DFT results

Bi<sub>3</sub>Ag<sub>4</sub>Cd<sub>4</sub>Sb (space group I4mm) (same cell size and shape as Mg<sub>4</sub>Ag<sub>4</sub>Bi<sub>3</sub>Sb) was studied in HISS, where its calculated band gap equals 0.0 eV.
In<sub>2</sub>B<sub>3</sub>N<sub>3</sub>P<sub>2</sub> (space group I-4m2) was studied in r2SCAN, where its formation energy equals 0.0 eV per atom.
Within LDA, Mo<sub>3</sub>WSe<sub>8</sub> (space group P-6m2) ((0001)-plane biaxial strain: -3%) is found to have a hole mass (harmonic mean over directions) of 0.649 m_e.
Within PET-OMAD-S (machine-learned potential), MoV<sub>2</sub>Si<sub>5</sub>C<sub>8</sub> (space group R3m) is found to have a formation energy of 0.0 eV per atom.